the reaction Ru(C6H6)* → Ru* + C6H6* on Ru(10-11) / r²SCAN+rVV10//rev-vdW-DF2 (remark: this method puts whole depositions too far uphill) / ΔEr (each adsorbed species calculated separately): -0.41 eV